First-principles data

[r²SCAN] Ga2 O3 in No. 12, decohesion at a (100) layer of interstitial hydrogen atoms, β-gallia structure, axes ordered b < c < a, monoclinic angle 104°, H coverage 5.64 nm⁻² or 1 per 2D primitive cell, neutral cell, cleavage across a 1.83 Å interplanar gap, both faces O-terminated (remark: on a k-mesh that may miss the band edges): calculated Eg (rigid opening δ = 0.25 Å) = 0.00 eV, calculated Eg (rigid opening δ = 0.34 Å) = 0.00 eV, calculated Eg (rigid opening δ = 0.45 Å) = 0.00 eV, calculated Eg (rigid opening δ = 0.65 Å) = 0.00 eV, calculated Eg (rigid opening δ = 0.9 Å) = 0.00 eV, calculated Eg (rigid opening δ = 1.4 Å) = 0.00 eV
[HSE06 on r2SCAN geometries] Cd1 Te1 in No. 216, under (001)[110] shear, all other stress components relaxed (remark: on a coarse k-mesh that may miss the band edges): band gap at the r2SCAN maximum stress = 1.02 eV